First-principles data

With a collision-limit estimate on ωB97M(2)//PBE0-D3(BJ), we obtain for the gas-phase reaction [Mg(OMe)2]2 → 2 Mg(OMe)2 (remark: not checked against measurements) a log10 of the upper limit to the high-pressure-limit rate constant (s⁻¹) at 200 °C of -13.6, a log10 of the upper limit to the high-pressure-limit rate constant (s⁻¹) at 300 °C of -8.2 and a log10 of the upper limit to the high-pressure-limit rate constant (s⁻¹) at 400 °C of -4.4.
Calculations on a 3-layer stack of α-In2Se3-type In2S3 (fourfold side up) in AcBbA BaCcB CbAaC stacking (stacking written from the bottom layer up, anion sites capitalized) with rev-vdW-DF2 (remark: not checked against measurements) yield a lattice constant a (taken from the isolated layer and kept fixed) of 3.891 Å.
With DFT (r2SCAN), we obtain for an In atom (bonded to 5 O; 2.20 Å from the defect) at an O vacancy (charge +2; the missing O was bonded to 1 In and 2 Zn; nearest metals Zn at 2.2 Å, In at 2.2 Å, Zn at 2.2 Å, Zn at 2.5 Å and Zn at 2.8 Å) in amorphous In-Zn-O with In:Zn = 1:3 (remark: not checked against measurements; a learned potential made the glass; without the cell's charged background, about 0.2 eV higher per unit of positive charge; with the core hole its sign may differ) an initial-state In 1s core-level shift (CLS) from the mean In binding energy in the defect-free film of 0.07 eV and an initial-state chemical shift of the In 1s XPS binding energy from the same atom's defect-free value of 0.26 eV.
With HSE06 ΔSCF on r2SCAN+rVV10 geometries, we obtain for an Al atom (bonded to 3 C, and to O of the surface) of intact adsorbed AlEt3 on β-Si3N4(0001) with 6.0 OH and 6.0 NH per nm² (coverage 0.67 per nm²) (remark: its lab check passed, but had no case like this; the surface is metastable, as it has a lower form; its calibration, in a metal, may not carry over) an Al 2p3/2 core ionization energy (relative to the vacuum level of the surface with no adsorbate, calibrated using one experimental peak) of 77.44 eV.
With hybrid DFT (HSE06), we obtain for a Ga dangling bond (backed by three As) with Si in place of the Ga near the interface of Al2O3 on In0.5Ga0.5As(110) (1.1 Å into the In0.5Ga0.5As from interface 1, the upper (110) face of In0.5Ga0.5As against Al2O3) (remark: one site in one model; this method missed its lab check) an isotropic HFCC (29Si) of the atom with the largest spin population, charge state +1 of -346.0 MHz.
Calculations on gaseous Ni(CO)3(CNMe) (name: tricarbonyl(methyl isocyanide)nickel) with r2SCAN-D4//ωB97X-D3(BJ) (remark: not checked against measurements) yield an anion VDE (anion is a weakly bound complex of fragments) of 1.91 eV.
With harmonic transition-state theory on optB88-vdW//rev-vdW-DF2, we obtain for the reaction Ir(C2H4)2(Cp)* → Ir(cyclo[CCHCHCHCH])(C2H4)2* + H* on Ir(211) precovered with 1.6 (Cp) per nm² (cell cross-section 1.82 nm^2) (remark: the same calculation in rev-vdW-DF2 missed its lab check on clean surfaces' barriers; an adsorbate's ring lies on the surface, and has nearly left its metal; may be too fast, as any rise to the separated fragments isn't counted) a log10(k_1/s⁻¹), forward step, T = 200 °C of 8.0, a log10(k_1/s⁻¹), forward step, T = 300 °C of 8.9 and a log10(k_1/s⁻¹), forward step, T = 400 °C of 9.5.
Calculations on a carbon substitutional on silicon adjacent to an aluminum substitutional on silicon in alpha-quartz SiO2 (P3221, No. 154) (global-minimum configuration found for each charge state) with hybrid DFT (HSE06) (remark: not checked against measurements) yield a (+/0) level relative to the valence band maximum of 0.44 eV, a linear pressure coefficient of ε(+1/0) − E_VBM of 21 meV/GPa and a pressure coefficient of E_C − ε(+1/0) of 84 meV/GPa.
Calculations on the reaction Mo((CH3)3CN)2(N(CH3)2)2* → Mo((CH3)3CN)2(CH3NCH2)(N(CH3)2)* + H* on Si-terminated tetragonal MoSi2(112) precovered with 2.4 N(CH3)2 per nm² (1.65 nm² cell) with RPBE//rev-vdW-DF2 yield a TS energy vs. gas-phase reactant of 4.57 eV.
Calculations on the reaction MoCp(CO)2(NO)* → MoCp(CO)2* + NO* on Mo(321) precovered with 1.8 (Cp) per nm² (cell cross-section 1.67 nm^2) with harmonic transition-state theory on r2SCAN+rVV10//rev-vdW-DF2 (remark: the same calculation in rev-vdW-DF2 missed its lab check on clean surfaces' barriers; the saddle has no imaginary mode on a rigid slab; may be too fast, as any rise to the separated fragments isn't counted) yield a log10 of the unblocked reaction probability per gas-surface encounter at 300 °C (no blocking by the layer) of 0.0.
Calculations on S_{i} diffusion in Co (P63/mmc, No. 194) (ferromagnetic, along the fastest direction, in the (001) plane, H2S and H2 partial pressures of 1 bar each, assuming a dilute solution and no compound formation) with r2SCAN + harmonic transition-state theory on rescaled RPBE geometries and vibrations (remark: not checked against measurements; this functional tends to overestimate metals' moments) yield a log10 permeability in atoms/(m·s) at 100 °C of -25.2, a log10 permeability in atoms/(m·s) at 400 °C of -4.8 and a log10 permeability in atoms/(m·s) at 800 °C of 4.8.
With r2SCAN+rVV10, we obtain for one selenium atom on suspended defect-free monolayer 1H-WS2 (remark: r2SCAN+rVV10 missed the one such barrier measured; bonds of the sheet break open; new bonds form within the sheet) a saddle-point energy for passage through the sheet relative to the isolated atom of 6.22 eV.
Calculations on an H atom (of a hydroxyl; nearest O at 0.975 and 2.19 Å; its O has Zn at 2.05 Å (which has 4 O), In at 2.21 Å (5 O), In at 2.26 Å (4 O)) at interstitial H (charge -1; as a hydroxyl; nearest metals Zn at 2.5 Å, Zn at 2.6 Å, Zn at 2.6 Å, In at 2.7 Å and In at 2.8 Å) in amorphous In-Zn-O with In:Zn = 2:1 with DFT (r2SCAN) (remark: such values missed their lab check, which had only other elements; a learned potential made the glass; it may ionize in a larger cell; metals trap two of the electrons, and in HSE06 such forms are almost never as stable as charge +1) yield a nuclear quadrupole coupling constant C_Q of ²H of 0.272 MHz and a η_Q of 0.06.
Calculations on the reaction O(surface) + 1/2 S2(g) → S(surface) + 1/2 O2(g) on monoclinic WO3 with 2.8 S-for-O substitutions per nm² on its originally clean (001) facet (1.08 nm^2 surface supercell) with HSE06//r2SCAN+rVV10 (remark: not checked against measurements) yield an integral reaction energy at this coverage, averaged from zero coverage of 1.81 eV.
With ωB97M-V/C-PCM//B3LYP-D4, we obtain for the aqueous-phase reaction between H2O2 and Sn(OH)(OSnOH) forming Sn(OH)(OOH) and Sn(OH)2 (1 M undissociated species in pure water, implicit solvent only) (remark: checked against only a few measurements) a reaction free energy at 25 °C of 10.5 kJ mol⁻¹.
Calculations on the surface reaction Pt(CH2CHCH2)2_ads → Pt(CH2CHCH2)(CH2CHCH)_ads + H_ads on single-crystal Pt(111) with r2SCAN+rVV10//rev-vdW-DF2 (remark: this method puts whole depositions too far uphill) yield an energy change of the surface reaction, each species adsorbed on its own of -0.17 eV.
Calculations on WC (P-6m2, No. 187) (WC prototype, fully relaxed shear in the (10-10)[0001] slip system) with DFT (r2SCAN) yield a minimum phonon frequency over q-points commensurate with a small supercell at a shear strain of 14% (excluding acoustic modes at Γ, imaginary given as negative) of 3.76 THz.
Calculations on CH3OH* → CH2OH* + H* on Ru(0001) at a DMBD precoverage of 1.3 nm⁻² (1.59 nm² cell, dmbd: 2,3-dimethylbutadiene) with harmonic transition-state theory on optB88-vdW//rev-vdW-DF2 (remark: the same calculation in rev-vdW-DF2 missed its lab check on clean surfaces' barriers) yield a log10(k_1/s⁻¹), forward step, T = 200 °C of 5.2, a log10(k_1/s⁻¹), forward step, T = 300 °C of 6.4, a log10(k_1/s⁻¹), forward step, T = 400 °C of 7.2 and a log10 k_b (s⁻¹ per site, unit coverages) at 300 °C of 5.9.
With rev-vdW-DF2//r2SCAN+rVV10, we obtain for the reaction Sn* + 4 F* + 3 Hacnac(g) → Sn vacancy + SnF(acnac)3(g) + 3 HF(g) (acnac = 4-iminopent-2-en-2-olate) at a top Sn atom (originally bonded to 5 O and 1 F) on fluorine-terminated rutile SnO2(110) at 9.3 F nm⁻² (1.29 nm^2 surface supercell) (remark: r2SCAN+rVV10 missed its lab check on which materials etch; sensitive to the slab's thickness) an overall reaction energy per removed atom of 4.68 eV.
With r2SCAN with half a core hole, we obtain for the mean spectrum of 8 random O atoms in amorphous Ga-Zn-O with Ga:Zn = 2:1 (undefected host, quenched structure no. 3, broadening width 1 eV, energies corrected to reproduce the experimental peak in ZnO) (remark: not checked against measurements; a learned potential made the glass) an oxygen K-shell absorption cross-section σ at the spectrum's only peak of 1.12 Mb.
With r2SCAN ΔSCF on r2SCAN+rVV10 geometries, we obtain for a Cl atom (bonded to Ta, and to Ga of the surface) of intact adsorbed TaCl5 on bare a-InGaZnO4 surface (surface coverage 0.86 nm⁻²) (remark: not checked against measurements; one small patch, and a learned potential made the glass; partly dissociated, with a bond stretched by over 18%; a bond of the surface opens) a Cl 2p3/2 chemical shift referenced to gas-phase TaCl5, mean of 5 Cl bonded to Ta of -0.52 eV, an initial-state part of the Cl 2p3/2 BE shift, referenced to Cl bonded to Ta in gaseous TaCl5, mean over 5 such atoms of 0.36 eV and a final-state part of the Cl 2p3/2 XPS binding-energy shift relative to Cl bonded to Ta in isolated TaCl5, mean over 5 such atoms of -0.88 eV.
With DFT (r2SCAN), we obtain for an O atom (bonded to 1 Ga and 3 Zn; to 1 Ga and 2 Zn without the defect; 3.03 Å from the defect) at an O vacancy with one H 3.9 Å away (charge -1; as H on metal; the missing O was bonded to 3 Ga; the metals nearest to the vacant site are Ga at 1.3 Å, Ga at 1.5 Å, Zn at 1.8 Å, Zn at 3.2 Å and Zn at 3.3 Å) in amorphous Ga-Zn-O with Ga:Zn = 1:1 (remark: not checked against measurements; a learned potential made the glass; metals trap two of the electrons; without the cell's charged background, about 0.2 eV higher per unit of positive charge; with the core hole its sign may differ) an initial-state O 1s core-level shift (CLS) from the mean O binding energy in the defect-free film of -0.29 eV and an initial-state chemical shift of the O 1s XPS binding energy from the same atom's defect-free value of -0.05 eV.
With DFT (r2SCAN), we obtain for N substituting for O near the a-HfO2/a-In3GaZn2O8 interface (a-In3GaZn2O8 side, 0.5 Å from interface 1, local coordination 1 Ga + 1 Hf + 1 Zn) (remark: one site in one model; the glass itself may hold the carrier; includes a wider rearrangement of the stack; not converged with the cell's size; the same calculation in HSE06 missed its lab check) a (+5/0) charge transition level above the a-In3GaZn2O8 VBM of 0.64 eV.
With binary-encounter-Bethe (BEB) theory on G0W0 levels//ωB97X-D3(BJ), we obtain for gaseous AsO2 (name: arsenic dioxide) (remark: not checked against measurements) an electron-impact TICS at 12 eV of 0.0233 Å², an electron-impact TICS at 15 eV of 0.539 Å², an electron-impact TICS at 20 eV of 1.89 Å², an electron-impact TICS at 30 eV of 3.86 Å², an electron-impact TICS at 50 eV of 5.71 Å² and an electron-impact TICS at 70 eV of 6.26 Å².
With RPBE + harmonic transition-state theory on rescaled rev-vdW-DF2 geometries and vibrations, we obtain for N migration (outward) at Al3Ti(110) (Al termination) (nitrogen at 1.4 atoms per nm², moving from its lowest energy minimum at depths of 2.15 to 5 Å to its lowest at depths up to 2.15 Å) (remark: not checked against measurements) a log₁₀(k/s⁻¹) at 200 °C of 0.8, a log₁₀(k/s⁻¹) at 300 °C of 2.9 and a log₁₀(k/s⁻¹) at 400 °C of 4.4.
With ωB97M-V/SMD//B3LYP-D4, we obtain for aqueous-phase scission of the gallium–nitrogen bond in Ga(OH)2(H2O)-NHGa(OH)2(H2O) (a molecular model for GaN) by H2SO4 (extra explicit H2O: 3, etchant: 1 mol/L, preassociated, pathway: metal binds incoming ligand first) (remark: this method missed its lab check; the change with temperature is unreliable; the metal has fewer neighbors than in many solids, so may react far more easily than its film; the metal may hold too few waters; ωB97M-V's barriers on metals are below measured ones; forms with a further bridge, which can be much lower, were left out) a largest free energy barrier at 80 °C measured from the reactants or any preceding minimum of 79.6 kJ mol⁻¹, a common logarithm of the transition-state theory (TST) rate per bond per second with 1 molar pre-associated etchant at 80 °C of 1.1, a largest free energy barrier at 160 °C measured from the reactants or any preceding minimum of 78.9 kJ mol⁻¹ and a common logarithm of the transition-state theory (TST) rate per bond per second with 1 molar pre-associated etchant at 160 °C of 3.4.
Calculations on the first TS in OH⁻-mediated Si-Si bond cleavage of the silicon cluster Si(OH)3-SiH2SiH3 in water (3 further explicit waters, etchant at 1 mol/L, associative path; at this point: Si-O forms) with ωB97M-V/SMD//B3LYP-D4 yield a Wiberg bond index of the Si–Si bond to the leaving group of 0.88, an IAO atomic charge at the Si centre of 1.53 e, a leaving Si atom charge (IAO) of 0.12 e and a Wiberg bond index (WBI) for the incipient Si–O bond of 0.18.
Calculations on CdTe (F-43m) with Na on 3.12% of the Cd sites (4.5×10²⁰ cm⁻³) (periodic array of neutral dopants, at the undoped r2SCAN+rVV10 lattice, no spin-orbit coupling) with TASK on r2SCAN geometries (remark: not checked against measurements) yield an E_V − E_F of 0.117 eV and a height of the conduction-band minimum (CBM) above the Fermi energy of 2.155 eV.
With HSE06 ΔSCF on r2SCAN geometries, we obtain for a hydroxyl's O at interstitial H (charge +1) in non-crystalline In–Ga–Zn oxide with [In]:[Ga]:[Zn] = 2:3:1 (remark: a learned potential made the glass; without the cell's charged background, about 0.2 eV higher per unit of positive charge; some sites aren't minima in HSE06; some sites include a lasting rearrangement of the glass) an O 1s BE shift vs. the defect-free film's O mean (average of 34 sites) of 1.39 eV, a lowest O 1s core-level shift among 34 sites, relative to the mean O 1s binding energy of the defect-free film of 0.89 eV, an O 1s chemical shift with respect to the average O 1s binding energy in the defect-free film, highest of 34 sites of 2.18 eV, an O 1s core-level shift (CLS) averaged over the 4 sites with 2 Ga as bonded neighbours and referenced to the mean O binding energy in the defect-free film of 1.66 eV, a ΔE_B(O 1s) averaged over the 3 sites with a first coordination shell of 2 In and 1 Zn, measured from the mean O value in the film without defects of 1.24 eV and an O 1s core-level shift (CLS) averaged over the 6 sites with 3 In as bonded neighbours and referenced to the mean O binding energy in the defect-free film of 1.34 eV.
With rev-vdW-DF2, we obtain for the band of the umbrella of CH3 bonded to Si (3 modes per cell) at the reacting site after the step SiMe3(NMe2) → SiMe3* + NMe2* on clean (010) surface of the β polymorph of Ga2O3 (supercell cross-section 1.4 nm²) (remark: such values missed their lab check in r2SCAN+rVV10; the product may have lower forms) an ω_harm (intensity-weighted mean) of 1235 cm⁻¹.
With r2SCAN+rVV10 + transition-state theory with a kT/h prefactor, we obtain for a Ga DB backed by three N atoms near the interface of SiO2 with the polar faces of Al0.25Ga0.75N (0.6 Å into the Al0.25Ga0.75N from interface 1, the metal face, (0001), of Al0.25Ga0.75N against SiO2, total charge 0, reaction: Ga-H + H′2 → Ga-H′ + HH′) (remark: one path at one site in one model; more than one step, with one saddle converged; not checked against measurements) a lg(k_f/s⁻¹), ZPE-corrected, at 125 °C of 6.5, a lg(k_f/s⁻¹), ZPE-corrected, at 400 °C of 9.4, a log10 of the backward rate constant in s⁻¹, including ZPE correction, at 125 °C of 6.5 and a log10 of the backward rate constant in s⁻¹, including ZPE correction, at 400 °C of 9.4.
With DFT (r2SCAN), we obtain for an O atom (bonded to 3 In and 1 Ga at 1.90 to 2.29 Å) in amorphous In-Ga-Zn oxide (In:Ga:Zn = 5:1:6) (defect-free, quenched sample 6) (remark: such values missed their lab check; a learned potential made the glass) a ¹⁷O quadrupolar coupling constant C_Q of -2.07 MHz and a η_Q of 0.79.